Calculated properties

Task: estimate the GFN1-xTB (tight binding) result for GeSi8C (space group R3m) (-3% uniaxial strain along [11-20]) (remark: doubtful: this method may have relaxed the cell to another structure than the given one).
Answer: electronic density of states near the Fermi level (within about 0.2 eV) 0.074 states/eV per atom, strain energy per atom -9.176 meV/atom and σ (uniaxial, tension positive) -1.065 GPa